compound & symmetry & system & functional & remark & result & experiment \\
\hline
Cu$_{2}$HfSe$_{2}$Te(110) surface & C2/m, no. 12 & 11.5 Å thick layer & vdW-DF2 & - & calculated band gap 0.93 eV & - \\
In$_{4}$Ni$_{2}$Sc$_{3}$ & P$\bar{6}$, no. 174 & Ga replacing In (11-fold site), on 1 of 12 sublattice sites & r2SCAN & - & substitution energy -0.31 eV & - \\
Fe2PtPdNi2 & P4/mmm & (110) surface, 3.7 Å film & r2SCAN & doubtful & spin polarisation near the Fermi level -50.28 % & - \\
Pb$_{4}$S$_{4}$SeSn(010) surface & Cm, no. 8 & 4.2 Å thick layer & PBEsol & - & electron affinity 3.21 eV & - \\
AlGa$_{2}$Ru$_{3}$ & - & (010)-oriented slab, thickness ≈ 13 Å, indexed as {110} in the underlying cubic cell & HISS & - & calculated band gap 0.00 eV & - \\
WMo & P4/nmm & (100) surface, 4.4 Å film & HSE06 & - & calculated band gap 0.00 eV & - \\
DyPd2Sn & Fm-3m & - & r2SCAN & - & magnetic moment 1.23 μB/atom & - \\
Au$_{2}$Hg$_{2}$Pt$_{4}$Zr & Imm2, no. 44 & - & r2SCAN-L & doubtful: it includes the strain energy of another functional's geometry & formation energy -0.16 eV/atom & - \\
K2NiF4-type Ba$_{2}$O$_{4}$Sn(100) surface & - & 6.2 Å thick layer & HSE06 & - & electron affinity 1.63 eV & - \\
2H-S$_{2}$Ta & P6$_{3}$/mmc, no. 194 & Bi replacing Ta, 25% Bi doping & r2SCAN+D3(BJ) & - & lattice constant a 3.389 Å; lattice constant c 12.36 Å; mean distance from the doped site to its 6 nearest neighbours 2.696 Å; change in volume per atom 6.545 % & - \\
AgCu$_{9}$(010) surface & C2/m, no. 12 & 7.2 Å thick layer & r2SCAN & doubtful & density of states within about 0.2 eV of the Fermi level 0.311 states/eV per atom & - \\
Ir$_{2}$Pt(100) surface & I4/mmm, no. 139 & 9.6 Å thick layer & r2SCAN+SOC & - & calculated band gap 0.00 eV & - \\
PRuSr(100) surface & P4/nmm, no. 129 & 8.0 Å thick layer & SevenNet-0 (machine-learned potential) & - & surface energy 0.80 J/m2 & - \\
Hf$_{2}$O$_{8}$TiZr & P$\bar{4}$2m, no. 111 & Nb replacing Ti, on 1 of 4 sublattice sites & rev-vdW-DF2 & doubtful: it includes the strain energy of another functional's geometry & substitution energy 2.63 eV & - \\
Al$_{3}$As$_{5}$Ga$_{3}$Sb & Pm, no. 6 & neutral As monovacancy (site 2 of 5), 24-atom supercell & HSE06 & - & calculated gap between filled and empty levels 0.000 eV & - \\
TeZn(010) surface & Pmmn, no. 59 & 13.2 Å thick layer & PBEsol+D3(BJ) & - & electron affinity 3.70 eV & TeZn (F-43m): electron affinity 3.5 eV (approximate value) \\
1T-SnSe2 & P-3m1 & Ge substituting for Se, 1 in 18 & r2SCAN+rVV10 & doubtful & substitution energy 2.64 eV & - \\
Li2PdI6 & P-31m & sheet, 1 layer & rev-vdW-DF2 & - & ionization potential 6.28 eV & - \\
Mo2IrNiGe2 & P-4m2 & (001) surface, 6.3 Å film & r2SCAN & - & density of states within about 0.2 eV of the Fermi level 0.604 states/eV per atom; spin polarisation near the Fermi level 35.17 %; largest spin moment on one atom 0.980 μB & - \\
PdPt(11$\bar{2}$0) surface & P$\bar{6}$m2, no. 187 & 9.5 Å thick layer & r2SCAN+SOC & - & work function 5.06 eV & - \\
ZrCo3Si2 & P6/mmm & Ga substituting for Si, 1 in 12 & r2SCAN+SOC & doubtful: it includes the strain energy of another functional's geometry & substitution energy 1.13 eV & - \\
CoCu$_{2}$Pt$_{2}$(10$\bar{1}$1) surface & R$\bar{3}$m, no. 166 & 6.9 Å thick layer & PBEsol & - & mean distance to the nearest neighbour 2.495 Å; distance between the film's outermost nuclei 6.240 Å; shortest distance between two atoms 2.443 Å & - \\
Au$_{2}$IrMg$_{3}$(110) surface & P4/mmm, no. 123 & 8.8 Å thick layer & PBEsol & - & work function 4.20 eV & - \\
Sn2HgO2Cl2 & C2/m & - & MACE-MPA-0 (machine-learned potential) & - & volume 23.3 Å³/atom & - \\